Simulation summary

r2SCAN+D3(BJ) predicts that Mo3 S7 Sn1 Te1 (space group P3m1) (remark: without LO-TO splitting) has a top zone-centre optical mode of 448 cm^-1. DFT-PBEsol predicts that Ag1 In1 Sr1 (space group C2/m) has an electrical resistivity at 300 K of 34.9 μΩ-cm. DFT-r2SCAN predicts that Al1 Ga2 N1 P2 (space group I4̄m2) has a calculated density of 3.938 g/cm^3, an avg. NN distance rNN of 2.195 angstrom, a cell parameter a of 3.648 angstrom, a unit-cell edge length c of 15.36 angstrom and a mean bond length between the N site and its 4 nearest neighbours of 2.075 angstrom. rMS-RPBEl predicts that B2 Ni2 Zr1 (space group I4/mmm) has a heat of formation of -0.66 eV per atom. vdW-DF3-opt2 gives RbTlHfF6 (space group P312) (on the lattice of CsTlHfF6) a calculated band gap of 4.94 eV. GFN1-xTB (tight binding) gives Ti (space group P6/mmm) (+2.4% uniaxial strain along [1-100], other dimensions held) (remark: without LO-TO splitting) a top zone-centre optical mode of 268 cm^-1. DD-r2SCANH gives Ac1 K2 La1 S4 (space group P2/m) a calculated minimum direct band gap of 4.506 eV. SevenNet-0 (machine-learned potential) predicts that Si7 Sn3 (space group I4̄m2) (-1.5% biaxial strain in the (001) plane, other dimensions held) (remark: without LO-TO splitting) has a top zone-centre optical mode of 443 cm^-1.